Computed values

A surface O atom (bonded to 2 Si, and to Al of the adsorbate; 1.5 Å below the adsorbate-free surface's top heavy atom) beside intact adsorbed AlMe3 on CH3-functionalized a-SiO2 with 4.1 Si-CH3 sites per nm² (coverage = 0.69/nm2) was studied in HSE06 ΔSCF on r²SCAN+rVV10 geometries (remark: its lab check passed, but had no case like this; one small patch, and a learned potential made the glass; at best metastable, as a reacted form is lower), where its binding energy Eb of the oxygen 1s level with respect to the vacuum level of the surface without adsorbates (calibrated to one measured line) equals 537.80 eV and its XPS chemical shift of O 1s from the substrate component equals 0.52 eV.
An O atom (in AlHO; bonded to H and Al) of the adsorbed product of the step (O)2AlMe* + H2O → (O)2Al(OH)* + CH4 (earlier: AlMe3 monomer binds at O-H and loses Me as CH4, then the grafted group loses Me as CH4 to another O-H) on α-Al2O3 (0001) (hydroxylated, bridging OH: 15.3 nm⁻²) (coverage = 0.73/nm2) was studied in HSE06 ΔSCF on r²SCAN+rVV10 geometries (remark: its lab check passed, but had no case like this; the product may have lower forms), where its binding energy Eb of the oxygen 1s level with respect to the vacuum level of the surface without adsorbates (calibrated to one measured line) equals 536.14 eV and its XPS chemical shift of O 1s from the substrate component equals 1.98 eV.